Calculated properties

orthorhombic ordered BaSe$_{0.4}$S$_{0.4}$Te$_{0.2}$ (Immm) by LDA (remark: doubtful: it includes the strain energy of another functional's geometry) => formation energy from the elements -2.17 eV atom⁻¹
rhombohedral ordered Cd$_{0.2}$Hg$_{0.2}$Zn$_{0.6}$Te (R3m) by r²SCAN => unit-cell parameter a 4.443 angstrom, length of lattice vector c 54.85 angstrom, density ρ 6.094 g cm⁻³, average nearest-neighbour interatomic distance 2.698 angstrom
tetragonal C1 Ge9 (I$\bar{4}$) by PBEsol => hole effective mass (harmonic mean over directions) 0.059 mₑ
monoclinic Hg1 Li2 S1 Si1 Te3 (Cm) by TASK (remark: doubtful) => hole effective mass (harmonic mean over directions) 0.790 mₑ
α-TiAu by AM05 (remark: doubtful: it includes the strain energy of another functional's geometry) => formation energy from the elements -0.46 eV atom⁻¹
Cr2NbWN4 (P3m1), +0.8% biaxial strain in the (0001) plane by AM05 => DOS near E$_F$ (about ±0.2 eV) 0.416 states/eV per atom
KSrBi (P4/nmm) by PBEsol => elastic constant C$_{33}$ 26.24 GPa, elastic constant C$_{44}$ 3.39 GPa, median photon energy of the optical transitions 2.852 eV, Poisson's ratio (Voigt–Reuss–Hill average) 0.322, longitudinal sound velocity v$_l$ (polycrystalline) 2.341 km/s, S-wave velocity of the polycrystalline material 1.200 km/s
orthorhombic Os1 P1 Sb1 (Pmn2$_1$) by SevenNet-l3i5 (machine-learned potential) => lowest q = 0 optical phonon frequency ν$_{opt}$ (minus sign if imaginary) 77.30 cm^-1
orthorhombic Fe1 Pt5 (Cmmm) by PET-OMat-S (machine-learned potential) => compression modulus 175 GPa
tetragonal Cu1 V5 (P4/mmm) by BEEF-vdW => DOS near E$_F$ (about ±0.2 eV) 1.378 states/eV per atom
CS14 (R-3m), at 1.5 GPa by r²SCAN+D4 => hole effective mass (harmonic mean over directions) 2.483 mₑ
cubic Ru3 Si1 (Fm$\bar{3}$m) by r²SCAN+SOC => DOS near E$_F$ (about ±0.2 eV) 0.921 states/eV per atom, largest atomic spin magnetic moment 1.709 μB, maximum absolute site-resolved orbital moment m$_{orb}$ 0.063 μB